Simulation summary

Formula, System, Functional, Remark, "Log10 of the reaction probability per collision from the gas (300 °C, if the layer doesn't block it)"
elementary step HI_ad → H_ad + I_ad on the Mo(110) surface in the presence of 4.5 coadsorbed N(CH₃)₂ per nm², 1.12 nm² surface supercell, harmonic transition-state theory on rev-vdW-DF2, "this method missed its lab check on clean surfaces' barriers; the layer rearranges into a higher form than its reference, and a lower one may exist; any barrier to entering the layer is left out; the saddle is mainly another motion than the bond's breaking", -0.7